Simulation summary

We ran SevenNet-l3i5+D3(BJ) (machine-learned potential) on calcium zirconium oxide (P3m1) (+1% equibiaxial strain in (0001)) and found that its E_strain is 2.262 meV per atom and its mean in-plane stress (negative in compression) is 2.792 GPa.
We ran DFT-LDA on ilmenite sodium antimonate (R3̄) (-1% equibiaxial strain in (0001)) and found that its E_strain is 2.355 meV per atom and its mean in-plane stress (negative in compression) is -2.917 GPa.
We ran DFT (PBE) on Li₂BiAsF₁₂ (P1̄) (+1.6% (001) biaxial strain, out-of-plane dimension fixed) and found that its E_strain is 0.800 meV per atom and its mean in-plane stress (negative in compression) is 0.543 GPa.
When InGa₂AlO₆ (R3) (+3% uniaxial deformation along [0001], cell otherwise fixed) is calculated with DFT (PBEsol), the E_strain is 7.704 meV per atom and the tension-positive uniaxial stress is 8.876 GPa.
We ran DFT-LDA on ordered W₀.₅Mo₀.₅O₃ (P4cc) (+1% equibiaxial strain in (001)) (remark: doubtful: it includes the strain energy of another functional's geometry) and found that its E_strain is 3.155 meV per atom.
We ran PET-OMat-S (machine-learned potential) on Sc3In2N5 (I4/mmm) (-2% biaxial strain in the (001) plane) and found that its E_strain is 10.79 meV per atom and its mean in-plane stress (negative in compression) is -7.505 GPa.
When SrZn₂Sb₂ (P3̄m1) (+3% uniaxial deformation along [112̄0], cell otherwise fixed) is calculated with DFT (PBEsol), the E_strain is 6.295 meV per atom and the tension-positive uniaxial stress is 2.591 GPa.
When Ni₄ZnO₅ (Immm) (+2% equibiaxial strain in (001)) is calculated with rigid-ion Morse (force field), the E_strain is 8.481 meV per atom and the mean in-plane stress (negative in compression) is 7.200 GPa.
When a 2D form of gallium(II) sulfide (uniaxially strained in-plane by +3%, normal to a shortest lattice vector) is calculated with PBE+D4, the E_strain is 6.315 meV per atom and the uniaxial stress (tension positive) is 2.360 N/m.
When ZrSnO₄ (C2) (+1.5% (001) biaxial strain, out-of-plane dimension fixed) is calculated with MACE-MPA-0+D3(BJ) (machine-learned potential), the E_strain is 1.019 meV per atom and the mean in-plane stress (negative in compression) is 0.460 GPa.
We ran vdW-DF on ordered In₀.₅Ga₀.₅P (P3m1) (+4.5% (0001) biaxial strain, out-of-plane dimension fixed) and found that its E_strain is 38.96 meV per atom and its mean in-plane stress (negative in compression) is 4.906 GPa.
When GeScSbTe₄ (I4̄m2) (+1.5% uniaxial deformation along [001], cell otherwise fixed) is calculated with DFT (PBE), the E_strain is 1.958 meV per atom and the tension-positive uniaxial stress is 1.344 GPa.
When SrPbTi₂O₆ (P4/mmm) (+1.2% equibiaxial strain in (001)) is calculated with DFT (PBE), the E_strain is 3.498 meV per atom and the mean in-plane stress (negative in compression) is 3.673 GPa.
We ran DFT (PBE) on Ga7P4Sb3 (Cm) (+1.5% biaxial strain in the (001) plane, other dimensions held) and found that its E_strain is 4.325 meV per atom and its mean in-plane stress (negative in compression) is 1.946 GPa.
We ran EAM (force field) on ordered W₀.₅Mo₀.₅ (Cmmm) (-2% equibiaxial strain in (001)) and found that its E_strain is 21.42 meV per atom and its mean in-plane stress (negative in compression) is -11.28 GPa.
When GaSe (I4/mcm) (-2.4% uniaxial strain along [110]) is calculated with MACE-MPA-0 (machine-learned potential), the E_strain is 2.241 meV per atom and the tension-positive uniaxial stress is -1.267 GPa.
When wurtzite gallium(III) arsenide (P6₃mc) (uniaxial strain ∥ [112̄0]: -1.5%) is calculated with PET-MAD-S 1.6 (machine-learned potential), the E_strain is 1.750 meV per atom and the tension-positive uniaxial stress is -1.659 GPa.
We ran DFT (PBE) on titanium orthosilicate (P2) (+1.2% equibiaxial strain in (001)) and found that its E_strain is 0.667 meV per atom and its mean in-plane stress (negative in compression) is 0.884 GPa.
We ran EAM (force field) on Fe₅Co₃ (Im3̄m) (+3% (111) biaxial strain, out-of-plane dimension fixed) and found that its E_strain is 26.74 meV per atom and its mean in-plane stress (negative in compression) is 11.60 GPa.
We ran Stillinger-Weber (force field) on CdZnS2 (P-4m2) (-4.5% uniaxial strain along [100], other dimensions held) and found that its E_strain is 18.41 meV per atom and its tension-positive uniaxial stress is -5.743 GPa.
We ran DFT-LDA on RbZn₄As₃ (P4/mmm) (+0.75% equibiaxial strain in (001)) and found that its E_strain is 0.525 meV per atom and its mean in-plane stress (negative in compression) is 0.644 GPa.
We ran MACE-MPA-0 (machine-learned potential) on ZrTi4N5 (I4/m) (-1.5% uniaxial strain along [100]) and found that its E_strain is 2.946 meV per atom and its tension-positive uniaxial stress is -6.296 GPa.
When β-lithium nitride (+0.75% equibiaxial strain in (101̄0)) is calculated with DFT-LDA, the E_strain is 0.300 meV per atom and the mean in-plane stress (negative in compression) is 1.304 GPa.
When Ba2TiVS6 (P-3m1) (+1.5% uniaxial strain along [11-20]) is calculated with DFT (PBEsol), the E_strain is 0.933 meV per atom and the tension-positive uniaxial stress is 1.022 GPa.